## surface reaction AlH(N(CH₃)₃)(ads) → Al(N(CH₃)₃)(ads) + H(ads) on Ni(111)
r2SCAN+rVV10//rev-vdW-DF2 results
remark: this method puts whole depositions too far uphill
reaction energy for separately adsorbed reactants and products: -0.21 eV

## amorphous indium gallium zinc oxide with an atomic ratio of In:Ga:Zn = 4:1:1, O atom (bonded to 3 In; 3.08 Å from the defect) at interstitial H (charge +1; as a hydroxyl; nearest metals In at 2.7 Å, In at 2.8 Å, In at 2.9 Å, In at 3.0 Å and In at 3.1 Å)
LAK on r2SCAN geometries results
remark: such values missed their lab check; a learned potential made the glass; includes a lasting rearrangement of the glass
¹⁷O QCC (C_Q): 4.40 MHz

## Cr/1H-WSe₂ free-standing monolayer with two adjacent top-face Se monovacancies (one Cr atom)
rev-vdW-DF2 on r2SCAN+rVV10 geometries results
remark: the same calculation in r2SCAN+rVV10 missed its lab check
depth of the deepest binding site below the free-atom energy (positive if bound): 2.86 eV
relative energy of the permeation transition state (reference: isolated atom): -0.27 eV
lowest-energy-site energy with respect to an adatom on the pristine monolayer: -1.98 eV
transition-state energy for passing through the sheet, relative to an adatom on the pristine sheet: 0.61 eV

## the gas-phase dissociative ionization e⁻ + MnBr(CO)3 → Mn(CO)3⁺ + Br + 2 e⁻
ωB97M-V//ωB97X-D3(BJ) results
remark: not checked against measurements
thermochemical onset at 0 K: 9.78 eV

## gas-phase reaction Pt(CH2CHCH2)2 → Pt + CH2CHCH2CH2CHCH2
rev-vdW-DF2//PBE0-D3(BJ) results
remark: the same calculation in ωB97M-V missed its lab check on main-group barriers; the saddle lies below the separated products; the products need a change of spin
activation enthalpy ΔH‡ at 298 K, one step: 193.9 kJ mol⁻¹

## gas-phase DEA reaction TiH₂Cl + e⁻ → TiHCl⁻ + H
ωB97M-V//ωB97X-D3(BJ) results
remark: not checked against measurements; a ground state's spin is unsure
thermochemical onset at 0 K: 1.58 eV

## Hf(OEt)4 adsorbed on Si(100)-(2×1), with one Cl on each dimer atom, coverage 0.42 per nm², reacted: HfC8H20O4Cl2 (with Cl2 from the surface, on Si)
rev-vdW-DF2//r2SCAN+rVV10 results
remark: not checked against measurements; counts from the monomer, though the vapour can be largely dimers; other products may be lower
adsorption energy with surface reaction, referenced to the gas-phase molecule (exothermic negative): -1.10 eV

## an isolated pair of neutral Pt atoms, lowest electronic state found, relative to the separate atoms
scalar-relativistic CCSD(T) results
remark: not checked against measurements; lacks spin-orbit coupling, which matters here
potential energy of interaction with the atoms 2 Å apart: -1.249 eV
potential energy of interaction with the atoms 2.2 Å apart: -2.907 eV

## an O vacancy near the interface of amorphous SiO2 on amorphous InGaZnO4 (model 2), 3.0 Å into the amorphous SiO2 from interface 2, at a site bonded to 2 Si
HSE06 hybrid DFT results
remark: one site in one model; one charge is only metastable; a nearby site is lower; a lower state of another sort isn't counted; this method missed its lab check; includes rebonding
mass-weighted structural difference between the equilibrium geometries in charge states +2 and 0: 16.1 amu^½ Å

## bare Ru(0001), full inhibitor layer of 1-octanethiol (bound by OctSH → C8H17S* + ½ H2), 1.57 nm² cell, 5.7 molecules per nm²
r2SCAN+rVV10 results
widest pinhole diameter upon removal of the most weakly adsorbed molecule: 2.5 Å
covered area fraction (van der Waals spheres): 0.99
largest opening diameter: 0.4 Å
⟨z_top⟩ of the adsorbed molecules relative to the surface: 13.1 Å

## the gas-phase dissociative electron attachment e⁻ + Nb(NH2)3 → Nb(NH2)2⁻ + NH2
PBE0-D3(BJ)//ωB97X-D3(BJ) results
remark: not checked against measurements
thermochemical onset at 0 K: 3.53 eV

## CHCHC dissociation into CHC and CH on the Si-terminated (011) surface of PtSi (lattice axes b < a < c)
harmonic transition-state theory on optB88-vdW//rev-vdW-DF2 results
remark: the same calculation in rev-vdW-DF2 missed its lab check on barriers
log10 of the forward rate constant in s⁻¹ at 200 °C: -6.5
log10 of the forward rate constant in s⁻¹ at 300 °C: -2.8
log10 of the forward rate constant in s⁻¹ at 400 °C: -0.2